rVV10 gives C10H12N2O8S2 (P-1) (remark: doubtful) an electron effective mass m* of 5.07 mₑ.